{"compound": "free-standing HfO₂ slab (parent phase: monoclinic P21/c, orientation: (111), cation layers: 2)", "system": "with 4 H2O taken up on each face per 49 Å² cell", "method": "HSE06 on r2SCAN+rVV10 geometries", "remark": "not checked against measurements; sensitive to the arrangement of H; the k-mesh can miss a band edge", "electron affinity (from the bulk band edge, mean of both faces) [eV]": 1.46}
{"compound": "a free-standing (-111) film of 3 cation layers cut from monoclinic (P21/c) ZrO2", "system": "bare", "method": "HSE06 on r2SCAN+rVV10 geometries", "remark": "not checked against measurements; the k-mesh can miss a band edge", "electron affinity (from the bulk band edge, mean of both faces) [eV]": 2.63}
{"compound": "unsupported (110) nanosheet comprising 6 cationic layers of t-Hf₀.₅Zr₀.₅O₂ (P42/nmc)", "system": "indexed on a 3.6 × 3.6 × 5.2 Å cell, Hf and Zr in alternate planes, with 1 H2O taken up on each face per 26 Å² cell", "method": "HSE06 on r2SCAN+rVV10 geometries", "remark": "not checked against measurements; it may have no barrier to the lower form; sensitive to the arrangement of H; only metastable; the k-mesh can miss a band edge", "electron affinity (from the bulk band edge, mean of both faces) [eV]": 1.98}
{"compound": "freestanding MgO thin film with (210) surfaces and 16 cation layers derived from the Fm-3m rocksalt structure", "system": "bare", "method": "r2SCAN+rVV10", "remark": "not checked against measurements; the k-mesh can miss a band edge", "electron affinity (from the bulk band edge, mean of both faces) [eV]": -0.14}
{"compound": "isolated TiO₂(112) slab of 6 cation layers cleaved from bulk anatase (I41/amd)", "system": "bare", "method": "r2SCAN+rVV10", "remark": "not checked against measurements; the k-mesh can miss a band edge", "electron affinity (from the bulk band edge, mean of both faces) [eV]": 5.63}
{"compound": "free-standing Al₂O₃(100) (θ parent phase, C2/m, thickness of 6 cation layers)", "system": "indexed on a 11.8 × 2.9 × 5.6 Å cell, 2×1 cell, with 2 NH3 taken up on each face per 33 Å² cell", "method": "r2SCAN+rVV10", "remark": "not checked against measurements; some molecules are loosely bound and turn easily; sensitive to the arrangement of H; the k-mesh can miss a band edge", "electron affinity (from the bulk band edge, mean of both faces) [eV]": -0.59}
{"compound": "a free-standing (100) film of 6 cation layers cut from rutile (P42/mnm) SnO2", "system": "at +2% biaxial strain, bare", "method": "r2SCAN+rVV10", "remark": "not checked against measurements; the k-mesh can miss a band edge", "electron affinity (from the bulk band edge, mean of both faces) [eV]": 6.76}
{"compound": "free-standing wz-ZnO(101̄0) (bulk space group P6_3mc, thickness of 4 cation layers)", "system": "bare", "method": "r2SCAN+rVV10", "remark": "not checked against measurements; the k-mesh can miss a band edge", "electron affinity (from the bulk band edge, mean of both faces) [eV]": 5.13}